First-principles data

## Ti5IrGa2 [I4/mmm]
optB88-vdW results
remark: doubtful: it includes the strain energy of another functional's geometry
energy of formation: -0.51 eV per atom

## MgCdPt3Si [R3m]
r2SCAN+D3(BJ) results
energy of formation: -0.71 eV per atom

## SnBiTe3 [R-3]
PBEsol+D3 results
remark: doubtful: it includes the strain energy of another functional's geometry
energy of formation: -0.14 eV per atom

## Au₃Ag₄Cu₂In₃ [P3m1]
r²SCAN results
energy of formation: 0.05 eV per atom

## Pd₂AlGe [P2₁/c]
r²SCAN results
energy of formation: -0.61 eV per atom

## Nb₃TeSe [Cmcm]
OFR2 results
remark: doubtful: it includes the strain energy of another functional's geometry
energy of formation: -0.53 eV per atom

## YCoOsGe₂ [I4̄m2]
MACE-MPA-0 (machine-learned potential) results
energy of formation: -0.50 eV per atom

## VPt₄Si₅ [P3m1]
r²SCAN results
energy of formation: -0.51 eV per atom

## RuSb₄ [C222₁]
GGA-PBEsol results
energy of formation: -0.09 eV per atom

## TaAlN [P4/nmm]
r²SCAN results
energy of formation: -0.68 eV per atom

## NbPt2Se3Te3 [P3m1]
r2SCAN+D3(BJ) results
energy of formation: -0.49 eV per atom

## BaSrMn₄O₈ [P3̄1m]
r²SCAN results
energy of formation: -2.28 eV per atom